Computed values

| Crystal | Symmetry | System | Method | Remark | Result |
|---|---|---|---|---|---|
| MnNiAs | P-62m | - | r2SCAN | - | noncollinear stabilization energy relative to the most stable collinear configuration 0.0 meV per magnetic atom; frozen-geometry noncollinear (NCL) energy gain 0.0 meV per magnetic atom; noncoplanar stabilization energy relative to the most stable coplanar or collinear spin configuration 0.0 meV per magnetic atom; E(trial's own order) − E(lowest order found, collinear or not) 0.0 meV per magnetic atom; net magnetisation per magnetic atom with non-collinear spins allowed 0.00 μB; magnetisation with non-collinear order allowed 0.00 T |
| BiTa3S6 | No. 193 | - | r2SCAN | - | formation enthalpy -1.01 eV/atom |
| YTa3O6 | P6322 | - | r2SCAN | - | magnetic moment per atom 0.00 μB per atom |
| PbSnGeTe3 | No. 8 | - | r2SCAN+rVV10 | - | theoretical density 6.95 g/cm^3; formation energy with respect to competing phases 28 meV/atom; cohesive energy (E_coh) 3.28 eV/atom |
| NbBeB | No. 194 | spin-orbit: if heavy | r2SCAN | - | phonon-limited resistivity at 300 K along the most conductive direction (r2SCAN, with any spin-orbit correction) 11.62 μΩ cm; r2SCAN electrical resistivity anisotropy ratio (max/min, including any SOC correction) 1.00; resistivity due to phonon scattering at 77 K, calculated with Ziman's formula 0.79 μΩ cm; (1/ρ)(dρ/dT) of the phonon-limited resistivity at 300 K in r2SCAN with any SOC correction 0.482 % per K; Drude momentum relaxation time of electrons at 300 K in r2SCAN, with any spin-orbit coupling correction included 49.1 fs; plasma frequency ωp (r²SCAN, with any spin-orbit correction) 2.93 eV |
| Cs2HgGeTe4 | No. 15 | - | r2SCAN+rVV10 | - | formation enthalpy -0.66 eV/atom |
| delafossite LaCuO2 | R-3m | - | HSEsol | - | theoretical minimum direct energy gap 3.91 eV; theoretical density 5.52 g/cm^3; formation energy with respect to competing phases -7 meV/atom |
| CdTe2 | No. 205 | temperature: 300 | Boltzmann equation in r2SCAN+rVV10 | - | directionally averaged lattice thermal conductivity κL at 300 K from the r2SCAN phonon BTE 0.79 W/(m·K); lowest directional κL at 300 K (r2SCAN, phonon BTE) 0.79 W/(m·K); κL,max/κL,min at 300 K (r2SCAN, BTE) 1.00; average frequency-normalised phonon linewidth at 300 K (Boltzmann transport, r2SCAN) 6.80 %; off-diagonal fraction κOD/κL at 300 K (BTE, r2SCAN) 22.00 % |
| PbCu2WO6 | Pbca | - | r2SCAN+U | - | K0 56 GPa |
| V4PtB4 | No. 71 | - | r2SCAN | - | theoretical density 8.37 g/cm^3; cohesive energy (E_coh) 6.25 eV/atom; electronic DOS g(EF) 0.604 per eV per atom |
| InSbS3 | Pnma | start: r²SCAN, carriers: electrons | G₀W₀@r2SCAN | - | G₀W₀ conduction-band effective mass in the light-mass direction 0.21 mₑ; G0W0 electron effective mass along the heaviest direction 1.92 mₑ; assured conduction-band density of states effective mass in the G0W0 approximation 0.91 mₑ; G0W0 Fermi surface complexity factor for electrons 2.7; assured electron complexity factor (G0W0) 2.7 |
| As2Se2S | C2/m | - | r2SCAN+rVV10 | - | theoretical density 4.76 g/cm^3; formation energy with respect to competing phases 36 meV/atom; cohesive energy (E_coh) 3.04 eV/atom |
| Cs2CdSiO4 | C2221 | - | r2SCAN+rVV10 | - | V/N 17.7 Å^3/atom |
| Ag3Be2AuSi2Se8 | No. 81 | - | r2SCAN | - | V/N 22.2 Å^3/atom |
| InC3Te | No. 187 | temperature: 300 | Boltzmann equation in r2SCAN+rVV10 | without scattering by electrons | directionally averaged lattice thermal conductivity κL at 300 K from the r2SCAN phonon BTE 134.68 W/(m·K) |
| Na5Sr6Mg7 | P-3m1 | - | r2SCAN, Reuss's bound at 300 K | - | Reuss bulk modulus KR at 300 K (r2SCAN) 16.0 GPa |